DFT results

Within r²SCAN+rVV10 with HSE06 band edges, Heusler Co2FeSi(110) on a monoclinic Ga2Se3(010) substrate (remark: this method failed a lab check: a barrier's change between two metals on one substrate) is found to have an electron barrier of 0.52 eV and a hole barrier of 1.54 eV. Within r²SCAN with HSE06 band edges, the 4H-SiC(000-1)/VSi2 interface (remark: this method failed its lab check) is found to have an electron barrier of 1.57 eV and a hole barrier of 1.57 eV. Within r²SCAN+rVV10 with HSE06 band edges, cubic Ta3Al2C(110) on a monoclinic HfO2(10-1) substrate (remark: this method failed a lab check: a barrier's change between two metals on one substrate) is found to have an electron barrier of 1.79 eV and a hole barrier of 3.87 eV. Within r²SCAN+rVV10 with HSE06 band edges, tetragonal Ti5Si4(001) on a tetragonal ThOTe(001) substrate (remark: this method failed a lab check: a barrier's change between two metals on one substrate) is found to have an electron barrier of -0.24 eV and a hole barrier of 0.78 eV. Within r²SCAN+rVV10 with HSE06 band edges, 1L SnS on an Ag(110) electrode (remark: this method failed a lab check: a barrier's change between two contacts, against spectra) is found to have an electron barrier of 0.723 eV and a hole barrier of 1.415 eV. the Pt2Si(001)/Si(001) interface was studied in HSE06 hybrid DFT (remark: an idealized interface; the same calculation in r2SCAN failed its lab check), where its electron barrier equals 0.29 eV and its hole barrier equals 0.86 eV. Er3Si5 on Si(001), with segregated Mo was studied in r²SCAN with HSE06 band edges (remark: this method failed its lab check; 4f levels left out), where its electron barrier equals 0.32 eV and its hole barrier equals 0.80 eV. 1L SnO on a ZrN(100) electrode was studied in r²SCAN+rVV10 with HSE06 band edges (remark: this method failed a lab check: a barrier's change between two contacts, against spectra), where its electron barrier equals 1.052 eV and its hole barrier equals 2.936 eV.